Calculations on the gas-phase Al(C2H5)(CH3)2···Zn(C2H5)2 adduct formed prior to ligand exchange to Al(C2H5)2(CH3) and Zn(C2H5)(CH3) (calculated as a singlet) with ωB97X-D3(BJ) yield a Zn-C distance (bond that the reaction forms) of 2.70 Å and a Zn-C Mayer bond order (bond that the reaction forms) of 0.11.